Calculated properties

the step H2O* + I* → HI* + OH* on the Ru/Si-terminated (110) facet of RuSi in the CsCl structure was studied in rev-vdW-DF2 (remark: this method missed its lab check), where its ΔE‡ from the separately adsorbed reactants equals 1.10 eV. Within optB88-vdW//rev-vdW-DF2, the reaction RhCl(PF3)2* + Al(CH3)2* → Al(CH3)2Cl* + Rh(PF3)2* on Rh(211) (remark: the same calculation in rev-vdW-DF2 missed its lab check; a bond is so stretched that an adsorbate may be little more than its pieces; the barrier may be far too high, as the path may not begin at the reactant's lowest pose; only an estimate, as no saddle converged) is found to have a ΔE‡ from the separately adsorbed reactants of 0.71 eV. Si2H6* + Cl* → SiH3SiH2* + HCl* on the Si-terminated C49-TiSi2(021) surface (lattice parameters a < c < b) was studied in r²SCAN+rVV10//rev-vdW-DF2 (remark: the same calculation in rev-vdW-DF2 missed its lab check; DFT didn't follow the whole path), where its ΔE‡ from the separately adsorbed reactants equals 0.93 eV. Within optB88-vdW//rev-vdW-DF2, the reaction Ta(CH3)3Cl* + AlH3Cl* → TaH(CH3)3Cl* + AlH2Cl* on Al-terminated Al3Ta(110) (remark: the same calculation in rev-vdW-DF2 missed its lab check) is found to have a ΔE‡ from the separately adsorbed reactants of 0.54 eV. the reaction Sc(CH3)Cp2* + H* → ScCp2* + CH4* on Al/Sc-terminated Al3Sc(111) was studied in r²SCAN+rVV10//rev-vdW-DF2 (remark: the same calculation in rev-vdW-DF2 missed its lab check; the barrier may be far too high, as the path may not begin at the reactant's lowest pose), where its ΔE‡ from the separately adsorbed reactants equals 1.45 eV. the elementary step cyclo[C(CHCH3)CHCHCHCHCH]* + O* -> cyclo[C(CHCH2)CHCHCHCHCH]* + OH* on the Ru(0001) surface was studied in r²SCAN+rVV10//rev-vdW-DF2 (remark: the same calculation in rev-vdW-DF2 missed its lab check), where its ΔE‡ from the separately adsorbed reactants equals 1.62 eV. Within optB88-vdW//rev-vdW-DF2, the elementary step cyclo[CH2CHCHCHCHCHCHCH]* + O* -> cyclo[CCHCH2CHCHCHCHCH]* + OH* on the Cu(111) surface (remark: the same calculation in rev-vdW-DF2 missed its lab check) is found to have a ΔE‡ from the separately adsorbed reactants of 1.04 eV. the reaction Ti(CH3CH(CH2)CH3)(N(CH3)2)2Cl* + H* → Ti(N(CH3)2)2Cl* + CH3CH(CH3)CH3* on Al-terminated Al3Ti(110) was studied in optB88-vdW//rev-vdW-DF2 (remark: the same calculation in rev-vdW-DF2 missed its lab check), where its ΔE‡ from the separately adsorbed reactants equals 0.39 eV. Within optB88-vdW//rev-vdW-DF2, the conversion of adsorbed CH3CC and adsorbed oxygen into adsorbed CH2CC and adsorbed OH on Ni(111) (remark: the same calculation in rev-vdW-DF2 missed its lab check) is found to have a ΔE‡ from the separately adsorbed reactants of 1.24 eV. the reaction TiI4* + AlH3* → AlH3I* + TiI3* on Al-terminated γ-TiAl(110) was studied in rev-vdW-DF2 (remark: this method missed its lab check; an adsorbed state has a lower form, perhaps behind a barrier; only an estimate, as no saddle converged; further bonds break past the saddle), where its ΔE‡ from the separately adsorbed reactants equals 0.02 eV. the reaction IrCl* + H* → Ir* + HCl* on Al/Ir-terminated IrAl(110) was studied in r²SCAN+rVV10//rev-vdW-DF2 (remark: the same calculation in rev-vdW-DF2 missed its lab check), where its ΔE‡ from the separately adsorbed reactants equals 2.24 eV. the reaction RhCl(PF3)2* + Si* → Rh(PF3)2* + SiCl* on Si-terminated MnP-type RhSi(011) (axes b < a < c) was studied in rev-vdW-DF2 (remark: this method missed its lab check; a lower minimum lies just before the saddle), where its ΔE‡ from the separately adsorbed reactants equals 0.36 eV. H* + MoF6* → HF* + MoF5* on Si-terminated Mo3Si(110) was studied in rev-vdW-DF2 (remark: this method missed its lab check), where its ΔE‡ from the separately adsorbed reactants equals 1.49 eV. the reaction CH2CCH2* + O* → CH2CCH* + OH* on Mo(321) was studied in optB88-vdW//rev-vdW-DF2 (remark: the same calculation in rev-vdW-DF2 missed its lab check), where its ΔE‡ from the separately adsorbed reactants equals 1.19 eV. the reaction NH* + O* → OH* + N* on Si-terminated ZrSi2(021) (axes c < a < b) was studied in r²SCAN+rVV10//rev-vdW-DF2 (remark: the same calculation in rev-vdW-DF2 missed its lab check), where its ΔE‡ from the separately adsorbed reactants equals 1.19 eV. Within optB88-vdW//rev-vdW-DF2, the conversion of adsorbed CH3OH and adsorbed chlorine into adsorbed CH3O and adsorbed HCl on Co(0001) (remark: the same calculation in rev-vdW-DF2 missed its lab check) is found to have a ΔE‡ from the separately adsorbed reactants of 1.19 eV.